- Ag5 Ga1 Sn1 [No. 15]: r2SCAN shear modulus 25 GPa, Young's modulus 68 GPa